Computed values

According to transition-state theory on optB88-vdW//r2SCAN+rVV10, the reaction O-H* + HfI4 → O-HfI3* + HI at a full inhibitor layer of butylphosphonic acid (bound by BuPO3H2 + OH* → PC4H10O3* + H2O; 3.4 per nm²), less one molecule per cell, on amorphous SiO<sub>2</sub> surface bearing 4.1 OH groups per nm² (A = 1.45 nm², P = 10 Pa) (remark: not checked against measurements; an unconfirmed saddle; one patch of a glass that a learned potential made; the separated products may be too high; the slab has a lower form; with estimated vibrations) has a log10 of the site-normalized net reaction rate in s⁻¹ at 150 °C, with competing channels neglected of -4.4, a log10 of the site-normalized net reaction rate in s⁻¹ at 250 °C, with competing channels neglected of -1.0 and a log10 of the site-normalized net reaction rate in s⁻¹ at 350 °C, with competing channels neglected of 1.2.